At the r2SCAN meta-GGA level, Ba₅LaTh₂₅P₃₂ (P2/m, No. 10) (species: Ba) shows an energy to give off solid Ba of 1.91 eV per Ba atom and a mass that the first step gives off as Ba of 9.0 %.